First-principles data

tetragonal Bi8CoZnRh2 (space group I4/mmm) | PBEsol | bulk modulus 84 GPa